Computed values

r2SCAN meta-GGA predicts that CdCo₂Nd (Pmma) (remark: doubtful) has a DOS within ~0.4 eV of EF of 1.035 states/eV per atom. PET-MAD-S 1.6 (machine-learned potential) predicts that CuAl5 (P4/mmm) has a formation energy per atom of -0.07 eV atom⁻¹.